Calculated properties

freestanding anatase (I41/amd) TiO2 (100) slab with 3 cation layers, no adsorbates
functional: one-shot HSE06 on r2SCAN+rVV10 orbitals and geometries
remark: not checked against measurements; it may have no barrier to the lower form; one-shot gaps come out too wide in this compound; only metastable; the k-mesh can miss a band edge
depth of the bulk conduction band minimum below the mean vacuum level of the two faces: 3.70 eV

5-cation-layer free-standing R3 HfO2(111) slab, indexed with a = 5.1 Å, b = 5.1 Å, c = 5.1 Å, 1 × (adsorbed F⁻ on the P+ face, F_O on the P− face) per 44 Å² cell
functional: one-shot HSE06 on r2SCAN+rVV10 orbitals and geometries
remark: not checked against measurements; it may have no barrier to the lower form; only metastable; the k-mesh can miss a band edge
electron affinity from the bulk CBM at the positive polar surface: 2.85 eV
electron affinity from the bulk CBM at the negative polar surface: 2.30 eV

M-phase (P21/c) ZrO2 (001) film with 6 layers of metal ions and vacuum on both sides, O → 2 F substitution, 1 per 27 Å² on each side
functional: one-shot HSE06 on r2SCAN+rVV10 orbitals and geometries
remark: not checked against measurements; the k-mesh can miss a band edge
depth of the bulk conduction band minimum below the mean vacuum level of the two faces: 3.13 eV

a free-standing (110) film of 6 cation layers cut from tetragonal (P42/nmc) Hf0.5Zr0.5O2, indexed on a 3.6 × 3.6 × 5.2 Å cell, Hf and Zr in alternate planes, with 1 × (O replaced by 2 F) on each face per 26 Å² cell
functional: r2SCAN+rVV10
remark: not checked against measurements; it may have no barrier to the lower form; only metastable; the k-mesh can miss a band edge
bulk-based electron affinity of the surface with the higher vacuum level: 3.81 eV
EA (bulk band edge, lower-vacuum-level surface): 3.74 eV